Calculations on the Zr-Pd-Pt compound ZrPdPt<sub>4</sub> (space group C2/m, #12) with r2SCAN yield a cell volume per atom of 16.0 Å³/atom.
Calculations on titanium aluminum boride (Ti<sub>3</sub>AlB<sub>4</sub>) (space group Pmmm, #47) with r2SCAN yield a cell volume per atom of 10.2 Å³/atom.